First-principles data

Q: What does DFT-r2SCAN give for cubic Cu<sub>3</sub>AsSe<sub>4</sub> (space group P-43m, no. 215)?
A: The unit-cell parameter a is 5.557 angstrom.

Q: What does DFT-HSE06 give for the (100) surface of ZrTiSn (space group I4/mmm) (4.0 Å film) (remark: doubtful: it includes the strain energy of another functional's geometry)?
A: The γ<sub>surf</sub> is 1.86 J m-2.

Task: estimate the DFT-HSE06 result for a (101) thin film of PtRu<sub>2</sub>Sc<sub>3</sub> (roughly 12 Å in thickness, a {310} face of the cubic parent, outermost ruthenium substituted with rhodium).
Answer: electron work function 3.25 eV

Q: What does DFT-HSE06 give for a selenium-for-sulfur substitution (site 2 of 3) in hexagonal GaInS<sub>3</sub> (space group P6<sub>1</sub>, no. 169) (1/18 substitution)?
A: The unit-cell parameter a is 6.819 angstrom, the lattice constant c is 18.18 angstrom, the mean distance between the dopant and its 3 nearest neighbours is 2.587 angstrom and the relative change in volume per atom is 0.522 %.

Task: estimate the DFT (LDA) result for a neutral missing phosphorus atom (next to 2 Al and 2 In) in monoclinic ordered In<sub>0.4</sub>Al<sub>0.6</sub>P<sub>0.4</sub>As<sub>0.6</sub> (space group Cm, no. 8) (30-atom supercell, elemental reference states) (remark: doubtful: it includes the strain energy of another functional's geometry).
Answer: E<sub>f</sub> 3.28 eV

Q: What does r²SCAN+D3(BJ) give for a selenium-for-sulfur substitution (site 3 of 4) in orthorhombic ReNb<sub>2</sub>TaS<sub>8</sub> (space group Imm2, no. 44) (1/16 substitution) (remark: doubtful: the cells may differ in a second way, such as a distortion that only some of them made, so their differences needn't come from the stated change)?
A: The electronic density of states near the Fermi level (within about 0.4 eV) is 0.346 states/eV per atom.

Q: What does DFT-r2SCAN give for a neutral Na vacancy in NaY2AgSe4 (space group P2/m) (32-atom cell)?
A: The computed widest band gap in the vicinity of the Fermi level is 2.069 eV and the computed energy separation between the highest filled and lowest empty states is 0.000 eV.

Task: estimate the DFT-HSE06 result for tetragonal SnZn<sub>2</sub>AuSr (100) (space group I4mm, no. 107) (slab thickness = 4.4 Å).
Answer: computed E<sub>g</sub> 0.00 eV

Q: What does DFT-HSE06 give for tetragonal MgSr<sub>4</sub>Ba<sub>5</sub> (101) (space group P4/mmm, no. 123) (slab thickness = 12.9 Å)?
A: The electron work function is 2.39 eV.

Task: estimate the DFT-HSE06 result for a (110) thin film of CuIr (approximately 8 Å in thickness, {110}-oriented in the parent tetragonal frame, ruthenium in place of the outermost copper).
Answer: electronic density of states near the Fermi level (within about 0.2 eV) 0.781 states/eV per atom

Task: estimate the DFT-PBEsol result for monoclinic SnCu<sub>2</sub>Te<sub>3</sub> (space group Cm, no. 8).
Answer: electronic density of states near the Fermi level (within about 0.4 eV) 0.242 states/eV per atom

Q: What does DFT-r2SCAN give for monoclinic SnGe<sub>3</sub>Si<sub>9</sub>C (space group Cm, no. 8)?
A: The density is 3.612 g/cc, the mean NN distance is 2.260 angstrom, the unit-cell parameter a is 16.61 angstrom, the unit-cell parameter b is 3.816 angstrom, the lattice constant c is 9.385 angstrom and the interaxial angle β in the conventional cell is 111.6 °.

Task: estimate the HISS result for monoclinic SbVO<sub>4</sub> (space group P2<sub>1</sub>/c, no. 14) (remark: not the ground state).
Answer: maximum site-projected spin moment 1.655 Bohr magnetons

Task: estimate the AM05 result for a silver-for-rhodium substitution in tetragonal RhBaB (space group P4/nmm, no. 129) (1/8 substitution).
Answer: electronic density of states near the Fermi level (within about 0.4 eV) 0.644 states/eV per atom

Task: estimate the HISS result for tetragonal Cd<sub>5</sub>OS<sub>4</sub> (100) (space group I-4m2, no. 119) (slab thickness = 6.1 Å) (remark: doubtful: the cells may differ in a second way, such as a distortion that only some of them made, so their differences needn't come from the stated change).
Answer: ionization potential (IP) 6.41 eV

Task: estimate the DFT-r2SCAN result for tetragonal W<sub>4</sub>VTa (space group P4/mmm, no. 123).
Answer: volume 15.7 A^3/atom